Simulation summary

We ran DFT (PBE) on a Ge atom occupying a Si lattice site in AlTaCSi (space group R3m) (sublattice concentration 1/7) and found that its D(E) averaged from about 0.4 eV below to about 0.4 eV above EF is 0.284 states/eV per atom.
We ran RPBE on mercury zinc cadmium telluride (Hg4ZnCdTe6) (space group C2) (remark: doubtful: it includes the strain energy of another functional's geometry) and found that its alloy formation enthalpy from the C2 parent compounds Hg2ZnTe3 and Hg2CdTe3 is -0.946 meV/atom.
When a Si atom occupying a Ga lattice site in CuPt-ordered Ga0.5Al0.5As (sublattice concentration 1/7) is calculated with DFT (PBE) (remark: doubtful: it includes the strain energy of another functional's geometry), the energy of substitution is 1.4 eV.
When the ordered Sc0.5In0.5N (11-20) surface (space group R-3m) (t_film = 8.2 Å) is calculated with DFT (PBEsol) (remark: doubtful: it includes the strain energy of another functional's geometry), the surface energy γ is 2.2 J/m2.